First-principles data

At the DFT (r2SCAN) level, MoVSi (P4/nmm) shows a N(E) within ~0.2 eV of E<sub>F</sub> of 0.606 states/eV per atom, an isotropically averaged Drude plasma energy of 3.664 eV, an ab-plane unscreened plasma frequency of 4.195 eV, a Drude plasma energy ħω_p along the c axis of 2.255 eV, a ρ<sub>0λ</sub> averaged over transport directions of 13.92 10⁻¹⁶ Ω m² and a bulk resistivity × MFP, basal plane of 10.79 10⁻¹⁶ Ω m².

According to hybrid DFT (HSE06), CaScAu2Ga2 (P-3m1) (at 4 GPa) has a N(E) within ~0.2 eV of E<sub>F</sub> of 0.327 states/eV per atom.

According to r2SCAN-L, tetragonal Ga<sub>4</sub>AlN<sub>4</sub>As (I-4m2) has a N(E) within ~0.2 eV of E<sub>F</sub> of 0.080 states/eV per atom.

At the DFT (r2SCAN) level, rhombohedral Ti<sub>2</sub>NiAl<sub>3</sub> (R-3m) (remark: doubtful: a missing or small moment may come from starting with too little spin, or none) shows a N(E) within ~0.2 eV of E<sub>F</sub> of 0.925 states/eV per atom.

According to DFT (r2SCAN), WAlO4 (Cmmm) (-4.5% uniaxial strain along [001]) has a N(E) within ~0.2 eV of E<sub>F</sub> of 0.154 states/eV per atom, an energy relative to the unstrained structure of 27.90 meV per atom and a longitudinal stress in uniaxial tension (+) or compression (−) of -20.94 GPa.

According to DFT (r2SCAN), monoclinic W<sub>3</sub>Ge<sub>5</sub>As (C2) (at the lattice parameters of Ta<sub>3</sub>Ge<sub>5</sub>As) has a N(E) within ~0.2 eV of E<sub>F</sub> of 0.389 states/eV per atom.

According to LDA+SOC, tetragonal CrNi<sub>2</sub>Pd (P4/mmm) has a N(E) within ~0.2 eV of E<sub>F</sub> of 1.247 states/eV per atom, a maximum local spin moment of 2.229 Bohr magnetons and a largest orbital moment magnitude on any atom of 0.019 Bohr magnetons.

At the hybrid DFT (HSE06) level, HfAl5 (Cmmm) (-1% uniaxial strain along [001]) shows a N(E) within ~0.2 eV of E<sub>F</sub> of 0.421 states/eV per atom, an energy relative to the unstrained structure of 0.722 meV per atom and a longitudinal stress in uniaxial tension (+) or compression (−) of -1.529 GPa.

At the rSCAN level, BaPt3Ni2 (P6/mmm) shows a N(E) within ~0.2 eV of E<sub>F</sub> of 0.810 states/eV per atom.

According to BEEF-vdW, tetragonal Y<sub>2</sub>ScRh<sub>3</sub> (P4/mmm) has a N(E) within ~0.2 eV of E<sub>F</sub> of 0.498 states/eV per atom.

According to hybrid DFT (HSE06), monoclinic Ge<sub>2</sub>Si<sub>3</sub>C<sub>3</sub> (Pm) has a N(E) within ~0.2 eV of E<sub>F</sub> of 0.146 states/eV per atom.

At the DFT (PBEsol) level, cubic HfPdCuGa (F-43m) shows a N(E) within ~0.2 eV of E<sub>F</sub> of 0.359 states/eV per atom, an average Fermi velocity of 5.158 10⁵ m/s, an arithmetic mean of the Voigt and Reuss shear moduli of 23.12 GPa, a Hill-averaged Young's modulus of 66.18 GPa, a C11 of 169.5 GPa and a C12 of 157.0 GPa.

At the DFT (LDA) level, HfRuVSi2 (I-4m2) shows a N(E) within ~0.2 eV of E<sub>F</sub> of 1.004 states/eV per atom and a maximum local spin moment of 0.000 Bohr magnetons.

At the hybrid DFT (HSE06) level, BaNi3 (R-3m) (remark: doubtful: the cells may be in different spin or electronic states, so their differences needn't come from the stated change) shows a N(E) within ~0.2 eV of E<sub>F</sub> of 0.557 states/eV per atom.

At the WC level, tetragonal WGe<sub>2</sub> (I4/mmm) ([100] axis strained uniaxially by +0.75%) shows a N(E) within ~0.2 eV of E<sub>F</sub> of 0.279 states/eV per atom and an average Fermi velocity of 4.444 10⁵ m/s.

According to PBEsol+SOC, tetragonal LaTeSe2O (P4/nmm) has a N(E) within ~0.2 eV of E<sub>F</sub> of 0.160 states/eV per atom.

According to hybrid DFT (HSE06), orthorhombic Mo<sub>3</sub>B<sub>4</sub> (Immm) has a N(E) within ~0.2 eV of E<sub>F</sub> of 0.338 states/eV per atom, an arithmetic mean of the Voigt and Reuss shear moduli of 202.2 GPa, a Hill-averaged Young's modulus of 505.3 GPa, a Poisson's ratio (Voigt–Reuss–Hill average) of 0.250, a polycrystalline longitudinal elastic wave velocity v<sub>l</sub> of 8.547 km/s and a shear sound speed (polycrystalline) of 4.936 km/s.

According to DFT (PBEsol), monoclinic NiTi (P2<sub>1</sub>/m) ([100] axis strained uniaxially by +1%) has a N(E) within ~0.2 eV of E<sub>F</sub> of 0.698 states/eV per atom, an average Fermi velocity of 2.129 10⁵ m/s, an energy relative to the unstrained structure of 0.636 meV per atom and a longitudinal stress in uniaxial tension (+) or compression (−) of 1.113 GPa.

At the DFT (r2SCAN) level, hexagonal NbRu<sub>3</sub> (P6<sub>3</sub>/mmc) shows a N(E) within ~0.2 eV of E<sub>F</sub> of 1.266 states/eV per atom.

At the DFT (LDA) level, trigonal In<sub>2</sub>GaTe<sub>3</sub> (P-3m1) (biaxial ε<sub>∥</sub> = -2%, (0001) plane) shows a N(E) within ~0.2 eV of E<sub>F</sub> of 0.391 states/eV per atom.

At the WC level, cubic V<sub>3</sub>W<sub>5</sub> (Im-3m) shows a N(E) within ~0.2 eV of E<sub>F</sub> of 0.550 states/eV per atom.

At the DFT (r2SCAN) level, orthorhombic Ru<sub>4</sub>NiPdAl<sub>4</sub> (Amm2) ([001] axis strained uniaxially by -0.5%) shows a N(E) within ~0.2 eV of E<sub>F</sub> of 1.002 states/eV per atom, an energy relative to the unstrained structure of 0.132 meV per atom and a longitudinal stress in uniaxial tension (+) or compression (−) of -0.706 GPa.

According to DFT (r2SCAN), monoclinic PdNb<sub>2</sub>S<sub>4</sub>Se<sub>2</sub> (C2/m) ([010] axis strained uniaxially by +0.5%) has a N(E) within ~0.2 eV of E<sub>F</sub> of 0.166 states/eV per atom.

At the r2SCAN+SOC level, tetragonal Sc<sub>2</sub>TiAlC (P4/mmm) shows a N(E) within ~0.2 eV of E<sub>F</sub> of 0.459 states/eV per atom.